When LaY4Se6 (Cmcm, #63) is calculated with r2SCAN+rVV10, the dNN(Y–Se) is 2.83 Å and the dNN(La–Se) is 2.98 Å.
When SrCoAl6 (P4/mmm) is calculated with r2SCAN, the dNN(Co–Al) is 2.47 Å, the minimum Al–Al interatomic distance is 2.59 Å and the dNN(Sr–Al) is 3.24 Å.